DFT results

Q: What does HSE06 give for a Ga vacancy in Nb₂Ir₂GaSb (I-42d)?
A: The (+2/+1) charge transition level above the VBM is 0.38 eV and the (+2/+1) charge transition level below the CBM is 0.60 eV.

Q: What does r²SCAN give for the (20-1) surface of CoV2Se4 (C2/m) (ending in Se over VSe)?
A: The change in distance of the outermost Se atoms from the slab midplane on relaxation is 0.07 Å.

Task: estimate the HSE06 result for a Cl-on-O substitution in Rh₂O₃(II) (Wyckoff position 8d at (0.15, 0.11, 0.39)).
Answer: (+1/0) charge transition level above the VBM 2.16 eV and (+1/0) charge transition level below the CBM 0.38 eV

Q: What does r²SCAN give for a (010)-oriented Fe₅B₆ surface (Cmmm) (Fe-terminated, with B and B beneath)?
A: The work function is 4.46 eV.

Q: What does r²SCAN give for a random alloy of Pd0.25Pt0.75Si (Pnma)?
A: The mixing energy is -6.3 meV atom⁻¹, the regular-solution coefficient of the mixing energy is -0.067 eV per shared site, the density is 11.13 g cm⁻³ and the departure of the cell volume from Vegard's law (positive if larger) is 0.0 %.

Task: estimate the r2SCAN with HSE06 band edges result for an O interstitial in monoclinic HfMo₂O₈ (C2/c).
Answer: (+2/0) charge transition level above the VBM 1.79 eV, (+2/0) charge transition level below the CBM 2.59 eV, (0/-2) charge transition level above the VBM 3.24 eV and (0/-2) charge transition level below the CBM 1.14 eV

Q: What does r²SCAN give for a (100)-oriented C15 ScFe₂ surface (terminated by half a plane of Fe, with Sc beneath)?
A: The surface energy per unit area is 2.01 J/m².

Q: What does r2SCAN+U+rVV10 give for AgMnBr₄ (C2/m)?
A: The exfoliation energy per unit area is 13.8 meV/Å^2, the exfoliation energy per atom is 61 meV atom⁻¹, the Fermi-level DOS of the isolated layer is 0.48 per eV per atom and the monolayer work function is 6.70 eV.

Task: estimate the r²SCAN result for a (0001)-oriented SrRhTeO₆ surface (P312) (terminated by half a plane of Sr, with 3 O beneath, from the bulk band edges).
Answer: ionisation energy 3.45 eV

Q: What does r2SCAN with HSE06 band edges give for a Zn vacancy in AgZnGaS₃ (Cm) (remark: further charges may be stable)?
A: The number of unpaired electrons in the -1 charge state is 1 and the number of unpaired electrons in the -2 charge state is 0.00.

Q: What does r2SCAN with HSE06 band edges give for a vanadium-on-Be substitution in Be₄Te₃Se (P-4m2) (2g site at (0, 0.5, 0.61))?
A: The emission bandwidth at 300 K for electron capture by a center of charge +1 is 0.30 eV.

Task: estimate the r²SCAN result for a (100)-oriented B-type Dy₂O₃ surface (terminated by half a plane of O, with DyO beneath).
Answer: change in distance of the outermost O atoms from the slab midplane on relaxation -0.34 Å

Task: estimate the r2SCAN+rVV10 result for a (101)-oriented BaBAsS₄ surface (Pnma) (S-terminated, with 2 S beneath, from the bulk band edges).
Answer: ionisation energy 6.08 eV

Q: What does r²SCAN give for a (201)-oriented calcium ferrite-type MgAl₂O₄ surface (Pnma) (Al-terminated, with O beneath, from the bulk band edges)?
A: The ionisation energy is 8.09 eV.

Task: estimate the r2SCAN+rVV10 result for a (010)-oriented Sr₅CaTe₆ surface (C2/m) (Sr₂Te₂-terminated, with SrCaTe₂ beneath, from the bulk band edges).
Answer: ionisation energy 4.65 eV

Q: What does r2SCAN with HSE06 band edges give for a Ni vacancy in SrMgNiH₄ (P2₁3) (in equilibrium with the competing phases the host would decompose into) (remark: further charges may be stable)?
A: The defect formation energy at the valence band maximum (q = 0) is 0.73 eV and the defect formation energy at the valence band maximum (q = -2) is 6.16 eV.

Task: estimate the r2SCAN+U result for the (110) surface of NiV2O6 (P-1) (ending in O over half a plane of O, O, V and V2O2).
Answer: surface energy per unit area 0.57 J/m²

Q: What does r²SCAN give for a (001)-oriented YRu₂P₂ surface (I4/mmm) (Y-terminated, with P beneath and, on the other side, P-terminated, with 2 Ru beneath)?
A: The mean surface excess energy per unit area is 1.23 J/m² and the mean surface stress (fxx + fyy)/2 (tension positive) is 0.4 N/m.

Q: What does r²SCAN give for a dilute Te solute in V5Si3 (I4/mcm) (remark: it replaces Si)?
A: The ΔH_sol at saturation is 1.49 eV and the ΔV is 8.2 Å³ per solute atom.

Q: What does r2SCAN with HSE06 band edges give for a Te vacancy in Li₈N₂Te (I4₁md)?
A: The number of unpaired electrons in the +2 charge state is 0.00, the number of unpaired electrons in the +1 charge state is 1, the number of unpaired electrons in the 0 charge state is 0.00, the number of unpaired electrons in the -1 charge state is 1 and the number of unpaired electrons in the -2 charge state is 0.00.

Q: What does r²SCAN give for the (001) surface of Sr2Bi2Ti2OF2 (I4/mmm) (ending in Sr over 2 F)?
A: The work function is 3.29 eV.

Task: estimate the r²SCAN result for CaNb₂O₆ (C2/m).
Answer: formation energy relative to the convex hull 16 meV atom⁻¹, cohesive energy 6.67 eV atom⁻¹ and density 4.31 g cm⁻³
Experimentally, CaNb2O6 (orthorhombic, Pbcn) has a density of 4.7 g/cm³ (single crystal, directly measured, not X-ray, direct density measurement).

Q: What does r²SCAN give for the (10-11) surface of ErNi4B (P6/mmm) (ending in half a plane of Er over Ni)?
A: The work function is 3.85 eV.

Task: estimate the r2SCAN+U result for a (10-1)-oriented Ca₂ScWO₆ surface (P2₁/c) (O-terminated, with O and O beneath, from the bulk band edges).
Answer: electron affinity 2.67 eV

Q: What does r2SCAN with HSE06 band edges give for a substitutional B dopant in hexagonal diamond Si (P6₃/mmc) (under the most favorable growth conditions for the defect)?
A: The defect formation energy at the valence band maximum (q = 0) is 1.08 eV and the defect formation energy at the valence band maximum (q = -1) is 1.12 eV.

Task: estimate the r2SCAN+rVV10 with HSE06 band edges result for a Bi vacancy in Ba₂BiInSe₅ (Cmc2₁) (under the most favorable growth conditions for the defect) (remark: further charges may be stable).
Answer: defect formation energy with EF halfway between the VBM and CBM 1.68 eV

Task: estimate the r2SCAN with HSE06 band edges result for Te on Zn's site in Zn8TeSe7 (F-43m) (site 16e at 0.62 0.62 0.62) (remark: further charges may be stable).
Answer: ZPL position for electron capture by a center of charge +1 1.47 eV, Franck–Condon relaxation energy on electron trapping by the +1 charge state 0.36 eV, average phonon energy for electron capture in charge state +1 19 meV, classical barrier for nonradiative electron capture in the +1 charge state 0.86 eV, free-to-bound emission peak (radiative electron capture, initial q = +1) 1.11 eV and emission bandwidth at 300 K for electron capture by a center of charge +1 0.33 eV

Q: What does HSE06 give for the (001) surface of Nb2SiSe4 (P21/c) (ending in 2 Se over Nb2Si, from the bulk band edges)?
A: The electron affinity is 4.40 eV.

Task: estimate the r2SCAN with HSE06 band edges result for H in an interstitial position in TaPtGa (F-43m).
Answer: 0–0 transition energy for hole capture starting from charge state -1 0.89 eV, relaxation energy for hole capture in charge state -1 0.12 eV, average phonon energy ⟨ħω⟩ for hole trapping at a defect of charge -1 24 meV, S (Huang–Rhys, lower bound) for h⁺ capture at q = -1 4.9, classical barrier for nonradiative hole capture in charge state -1 1.25 eV and vertical emission energy for radiative hole capture by the -1 state 0.77 eV

Q: What does r²SCAN give for a chemically disordered alloy of Cu₂CdSi₀.₆₂₅Ge₀.₃₇₅S₄ (Pmn2₁)?
A: The formation enthalpy is -0.59 eV atom⁻¹.

Task: estimate the r²SCAN result for a (111)-oriented SrAg₂V₄O₁₂ surface (P4/nbm) (terminated by 2 O (out of 3 O), with half a plane of Ag, 2 O, O (out of 3 O) and 4 V beneath).
Answer: height of occupied surface states above the valence-band maximum (VBM) 0.18 eV and isotropic surface stress f (tensile positive) 0.1 N/m

Q: What does r2SCAN+rVV10 give for Pd₂AuF₆ (C2/m)?
A: The formation enthalpy is -1.19 eV atom⁻¹.